Ti6PdBi (Pm-3)
functional: r2SCAN
elastic constant (C11): 220 GPa
elastic constant (C12): 66.2 GPa
elastic constant (C44): 56.5 GPa

hexagonal Cr4ZnC2As (P-6m2, no. 187)
functional: r2SCAN
mean Bader basin volume (Cr): 9.6 Å³
mean Bader basin volume (Zn): 18.2 Å³
mean Bader basin volume (C): 10.6 Å³
mean Bader basin volume (As): 18.2 Å³